Crystal  Space group  System  Theory  Remark  Result
Ti3Si5  P-62m  -  r²SCAN  -  average DOS within approximately ±0.2 eV of the Fermi level 0.498 states/eV per atom
Al5As2Sb3  R-3m, No. 166  -  optB86b-vdW  -  average DOS within approximately ±0.2 eV of the Fermi level 0.426 states/eV per atom
ScRh2CuB  P4/mmm, No. 123  -  HSE06  -  average DOS within approximately ±0.2 eV of the Fermi level 0.211 states/eV per atom; elastic constant C11 375.5 GPa; elastic constant C12 148.3 GPa; elastic constant C13 79.36 GPa; elastic constant C33 336.8 GPa; elastic constant C44 -2.84 GPa
Ag5Al  P4/mmm, No. 123  uniaxial strain ε = -1.5% along [100]  HSE06  -  average DOS within approximately ±0.2 eV of the Fermi level 0.243 states/eV per atom; strain energy Es 1.594 meV/atom; uniaxial tensile stress (negative in compression) -1.982 GPa
V2TiS5Te  P3m1, No. 156  -  LDA  -  average DOS within approximately ±0.2 eV of the Fermi level 0.737 states/eV per atom; spin polarization around the Fermi energy -15.94 %; largest atomic spin magnetic moment 0.602 Bohr magnetons
MgYSn2  P4/mmm, No. 123  -  HSE06  -  average DOS within approximately ±0.2 eV of the Fermi level 0.459 states/eV per atom; average Fermi velocity 6.905 10⁵ m/s
HfZr2TiN2  Amm2  -  LAK  -  average DOS within approximately ±0.2 eV of the Fermi level 0.441 states/eV per atom
TiAuIn2  P4/mmm, No. 123  under uniaxial strain of -3.6% in the [001] direction, other dimensions fixed  WC  -  average DOS within approximately ±0.2 eV of the Fermi level 0.521 states/eV per atom; average Fermi velocity 4.341 10⁵ m/s
TiV4W  F-43m, No. 216  (001) in-plane biaxial strain of +1%  HSE06  doubtful: the cells may differ in a second way, such as a distortion that only some of them made, so their differences needn't come from the stated change  average DOS within approximately ±0.2 eV of the Fermi level 0.717 states/eV per atom; strain energy Es -5.561 meV/atom; avg. in-plane stress (+ = tension) -0.235 GPa
Mg3Cu2In  P4/mmm  -0.75% biaxial strain in the (001) plane  LDA  -  average DOS within approximately ±0.2 eV of the Fermi level 0.299 states/eV per atom
TaNbWMo  F-43m, No. 216  -  GGA-PBEsol  -  average DOS within approximately ±0.2 eV of the Fermi level 0.601 states/eV per atom; average Fermi velocity 7.779 10⁵ m/s
TiCu2Ga  Fm-3m, No. 225  lattice parameters set to TiCu2Al values  HSE06  -  average DOS within approximately ±0.2 eV of the Fermi level 0.324 states/eV per atom; average Fermi velocity 6.604 10⁵ m/s